First-principles data

We ran r2SCAN on Sn₂SF₂ in P-3m1, #164 and found that its calculated Eg is 1.51 eV.

When the CuZnTe₂ (110) surface in I-42d, #122 is calculated with PBE, the surface energy per unit area is 0.30 J/m2.